First-principles data

Pd(111) on ZrO2(111) (baddeleyite structure)
functional: r2SCAN+rVV10 with HSE06 band edges
electron injection barrier: 2.07 eV

Ca3VN3(100)/SrSb2O6(10-12) heterostructure
functional: r2SCAN+rVV10 with HSE06 band edges
ΔE_v (Ca3VN3 relative to SrSb2O6): 4.33 eV
ΔE_c (Ca3VN3 relative to SrSb2O6): 1.38 eV

Si(111) covered by YSi, with interfacial Sn
functional: r²SCAN
interface energy: 0.83 J m⁻²

film of TaSi3 on Al2O3
functional: r²SCAN
remark: a learned potential made the glass
work function Φ of the detached electrode: 4.624 eV
unrelaxed interfacial separation energy per unit area: 1.286 J m⁻²

In(101) on Si-ended W5Si3(110) (W5Si3 structure)
functional: r2SCAN+rVV10
work of separation W_sep: 1.53 J m⁻²
W_ad (capped at 2γ_metal): 1.03 J m⁻²
contact angle θ: 0 °
interface spacing: 2.05 Å

LaRhO3(001)/GaAs(110) heterostructure
functional: r2SCAN+rVV10 with HSE06 band edges
ΔE_v (LaRhO3 relative to GaAs): -0.89 eV
ΔE_c (LaRhO3 relative to GaAs): -0.05 eV

amorphous P2Zr2O9 on GaAs
functional: r2SCAN with hybrid band edges
remark: a learned potential made the glass; this method failed its lab check
electron tunneling barrier: 2.627 eV
hole tunneling barrier: 3.757 eV

Sb(0001) in contact with LaScO3(001) (orthorhombic perovskite type)
functional: r2SCAN+rVV10
interface spacing: 2.70 Å

Li(110) in contact with N-terminated Ta2N(11−21) (ε-Fe2N type)
functional: r2SCAN+rVV10
work of separation W_sep: 2.04 J m⁻²
W_ad (capped at 2γ_metal): 1.10 J m⁻²
contact angle θ: 0 °
interface spacing: 1.25 Å

Ag(001) in contact with N-terminated Ta2N(0001) (ε-Fe2N type)
functional: r2SCAN+rVV10
work of separation W_sep: 1.35 J m⁻²
W_ad (capped at 2γ_metal): 1.35 J m⁻²
contact angle θ: 87 °
interface spacing: 1.95 Å

R-3m SrSn2As2(0001) on R-3m BaGeF6(11-20)
functional: r2SCAN+rVV10
shortest distance across the interface: 3.00 Å
interface dipole potential: 0.04 eV

CuAlTe2(001)/GaSb(100) heterostructure, lattice match 2
functional: r2SCAN+rVV10 with HSE06 band edges
remark: not checked against measurements
ΔE_v (CuAlTe2 relative to GaSb): -0.39 eV
ΔE_c (CuAlTe2 relative to GaSb): 1.11 eV

interface of CaZrO3 with BaTiO3, (001) orientation, at the in-plane lattice constant of SrTiO3
functional: a dielectric-dependent hybrid+SOC
remark: this method failed a lab check: barrier for electrons
ΔE_c (BaTiO3 relative to CaZrO3): -2.198 eV

BaSiN2(010) grown on CaF2(110)
functional: r2SCAN+rVV10
work of separation W_sep: 0.63 J m⁻²
shortest distance across the interface: 2.71 Å
interface dipole potential: -0.91 eV

Zr3Al3C5(0001) grown on Pd4Se(100)
functional: r2SCAN+rVV10
work of separation W_sep: 3.82 J m⁻²
shortest distance across the interface: 2.24 Å
contact potential difference Φ(Zr3Al3C5) − Φ(Pd4Se): -2.05 eV

rhombohedral Ga2O3(0001) grown on hexagonal Co(0001)
functional: r2SCAN+rVV10
remark: an idealized interface; this method failed its lab check
inverse interface capacitance with both electronic and lattice screening: -1.7 m²/F
additional equivalent oxide thickness (EOT) including ionic relaxation: -0.6 Å

SiO2(001) (I-42d)/NaScO2(10-14) heterostructure
functional: r2SCAN+rVV10 with HSE06 band edges
ΔE_v (SiO2 relative to NaScO2): -2.29 eV
ΔE_c (SiO2 relative to NaScO2): -0.25 eV

Ru5Si3(010) grown on LaOCl(001)
functional: r2SCAN+rVV10
remark: this method failed a lab check: work of separation
work of separation W_sep: 0.58 J m⁻²

interface of PbSnO3 with PbZrO3, (001) orientation, at the in-plane lattice constant of PbZrO3
functional: a dielectric-dependent hybrid+SOC
remark: this method failed a lab check: barrier for electrons
ΔE_c (PbZrO3 relative to PbSnO3): 0.867 eV

Ta0.9Y0.1O2.4/single-layer WS2 heterojunction
functional: dielectric-dependent PBE0
remark: a learned potential made the glass; this method failed its lab check
computed insulator bandgap E_g: 5.567 eV

ZrGa2 on β-Ga2O3(001)
functional: r²SCAN
interface energy: -0.28 J m⁻²

Ibam SiS2(100) on F-43m CdTe(111)B
functional: r2SCAN+rVV10 with HSE06 band edges
ΔE_v (SiS2 relative to CdTe): -2.17 eV
ΔE_c (SiS2 relative to CdTe): 0.41 eV

Ti5Si3 on Si(111), with segregated Ir
functional: r²SCAN
interface energy: 0.40 J m⁻²

Y0.5Zr0.5O1.27N0.32/GaN heterojunction
functional: r2SCAN with hybrid band edges
remark: a learned potential made the glass; this method failed a lab check: barrier for electrons
electron tunneling barrier: 1.236 eV

Mg0.6Si0.4O1.02N0.25/GaN heterojunction
functional: r²SCAN
remark: a learned potential made the glass
density ρ of the insulating film: 2.769 g/cm³
ε_inf (insulator): 2.806

CoSi on Si(001), with segregated Ti
functional: r²SCAN
interface energy: 1.22 J m⁻²

AlInP2(100) [zincblende (110)]/AlGaAs2(100) [zincblende (110)] heterostructure
functional: HSE06
remark: not checked against measurements
ΔE_v (AlInP2 relative to AlGaAs2): -0.39 eV
ΔE_c (AlInP2 relative to AlGaAs2): 0.03 eV

Cr(110) in contact with ZrO2(100) (polar orthorhombic hafnia structure)
functional: r2SCAN+rVV10
remark: this method failed a lab check: a work of adhesion's change between two substrates
work of separation W_sep: 2.20 J m⁻²
W_ad (capped at 2γ_metal): 2.20 J m⁻²
contact angle θ: 107 °

Ca(111) grown on SrIn2P2(0001)
functional: r2SCAN+rVV10
shortest distance across the interface: 3.24 Å
interface dipole potential: -1.26 eV

B(01-12)/ScAlN2(010) [wurtzite (10-10)] heterostructure
functional: r2SCAN+rVV10 with HSE06 band edges
ΔE_v (B relative to ScAlN2): 1.81 eV
ΔE_c (B relative to ScAlN2): -0.35 eV

Bi(0001) in contact with NaCl(001) (rock salt type)
functional: r2SCAN+rVV10 with HSE06 band edges
electron injection barrier: 3.05 eV

interface of LaScO3 with KTa0.5Sb0.5O3, (001) orientation, at the in-plane lattice constant of KTa0.5Sb0.5O3
functional: a dielectric-dependent hybrid+SOC
ΔE_v (LaScO3 relative to KTa0.5Sb0.5O3): 0.496 eV
computed band gap of LaScO3: 6.206 eV
computed band gap of KTa0.5Sb0.5O3: 5.050 eV